First-principles data

Zr2P in Pnma; DFT (r2SCAN); volume 18.8 Å³/atom
Zn12Cu5Ba2 in R-3m; DFT (r2SCAN); volume 16.5 Å³/atom
Ba3Mn2IrO9 in R-3m; r²SCAN+U; volume 13.4 Å³/atom
Ba2CuAu4Ge3 in P-4m2; DFT (r2SCAN); volume 22.3 Å³/atom